Simulation summary

Q: What does HSE06 give for MgCd₃AsSe₂I [No. 1]?
A: The E_mix (ref. Cd₄AsSe₂I and Mg₄AsSe₂I, both I4̄) is -4.109 meV atom⁻¹.

Task: estimate the HSE06+D3 result for AgGaP2Se4S2 [C2].
Answer: cell volume per atom 23 Å³ per atom

Task: estimate the PBEsol result for Ca₃InN₃(001) surface [No. 63] (film 7.5 angstroms in thickness).
Answer: surface energy per unit area 0.7 J/m^2

Task: estimate the r²SCAN result for the neutral point defect Baᵢ in BaRuSbO₆ [No. 149] (cell size N_atoms = 27).
Answer: maximum displacement of a host atom from its unrelaxed position 0.464 Å

Q: What does rev-vdW-DF2 give for HfTeSCl₂ [No. 8] (remark: doubtful)?
A: The harmonic mean of the directional hole effective masses is 0.583 m0.

Task: estimate the r²SCAN+rVV10+SOC result for the neutral point defect v_Nb in Nb₂Mo₃ [No. 166] (cell size N_atoms = 35).
Answer: density of states within about 0.4 eV of the Fermi energy 0.658 states/eV per atom

Task: estimate the TASK result for InAlGaAs₂Sb [No. 1].
Answer: harmonic mean of the directional hole effective masses 0.174 m0

Task: estimate the PBEsol result for the neutral point defect v_W in WPt₅ [No. 155] (cell size N_atoms = 24).
Answer: density of states within about 0.4 eV of the Fermi energy 0.908 states/eV per atom

Q: What does LDA give for the neutral point defect S_Mo (site 2 of 3) in ordered MoS₀.₅Te₁.₅ [No. 187] (relative to the pure elements, supercell of 36 atoms) (remark: doubtful: it includes the strain energy of another functional's geometry)?
A: The ΔE_f is 3.5 eV.

Task: estimate the LDA result for MgSc₃Ni₂(101) surface [No. 123] (film 9.1 angstroms in thickness).
Answer: calculated band gap 0.0 eV

Q: What does HISS give for the neutral point defect Va_Br (next to 3 V) in a sheet of V₂CdBr₆ (cell size N_atoms = 27) (remark: not the ground state; doubtful)?
A: The calculated maximum bandgap in the neighbourhood of the Fermi energy is 2.197 eV.

Q: What does HLE17 give for Ru₄Ni₃ [No. 12]?
A: The density of states within about 0.2 eV of the Fermi energy is 1.173 states/eV per atom.

Q: What does r²SCAN give for the neutral point defect v_Zr in Zr₂In₉ [No. 147] (cell size N_atoms = 33)?
A: The average outward relaxation of the first-neighbor shell around the defect is -0.084 Å and the maximum displacement of a host atom from its unrelaxed position is 0.105 Å.

Q: What does PBEsol give for the (10-10) surface of Sc2Co3Al [P63/mmc] (8.7 Å film)?
A: The highest spin magnetic moment among all atomic sites is 0.939 Bohr magnetons.

Q: What does PBEsol+DMFT give for FeSb₂O₆(100) surface [No. 136] (film 4.7 angstroms in thickness)?
A: The largest long-lived d-shell local moment in the paramagnetic state is 4.719 Bohr magnetons and the largest equal-time local magnetic moment of any d shell is 4.748 Bohr magnetons.

Task: estimate the HSE06 result for FeSeS(001) surface [No. 198] (film 11.0 angstroms in thickness).
Answer: calculated minimum direct band gap 2.690 eV